Calculated properties

Ni6Co3FeMn2 in Pmm2 / PBEsol / magnetization M 1.40 Bohr magnetons per atom
WMoO4 in Cmmm / PBE / D(E) averaged from about 0.2 eV below to about 0.2 eV above E_F 0.289 states/eV per atom
Ti2LaCaO6 in Fm-3m / MACE-MPA-0 (machine-learned potential) / cell volume per atom 12.1 Å^3/atom
Be5ZnO6 in Cm, +2% biaxial strain in the (001) plane / SevenNet-0+D3(BJ) (machine-learned potential) / cell volume per atom 7.8 Å^3/atom
In4Cu7Pd in P-3m1 / PET-OMAD-S (machine-learned potential) / cell volume per atom 14.7 Å^3/atom
Al3AuCo in P3m1, uniaxial [0001] strain of -1% / LDA / lattice parameter a 4.102 angstrom / unit-cell edge length c 5.025 angstrom / density ρ 7.640 g cm⁻³ / average distance from each atom to its closest neighbor 2.435 angstrom / shortest Au nearest-neighbour distance 2.491 angstrom / maximum distance from Au to its first-shell neighbors 2.837 angstrom
cubic TiBaO3 in Pm-3m, uniaxial [111] strain of -3.6% / PBEsol / lattice parameter a 3.945 angstrom / density ρ 6.314 g cm⁻³ / average distance from each atom to its closest neighbor 2.128 angstrom / shortest Ti nearest-neighbour distance 1.973 angstrom / maximum distance from Ti to its first-shell neighbors 1.973 angstrom / mean lateral strain ε_lat 0.835 %; vs experiment: unstrained TiBaO3 (E2_1 (perovskite type), Pm-3m): a = 3.98 Å; unstrained TiBaO3 (cubic, Pm-3m): density 6.02 g/cm³
PdLi2O2 in Immm, (100) biaxial strain, ε = +3% / r2SCAN+D3(BJ) / average ε_∞ 4.755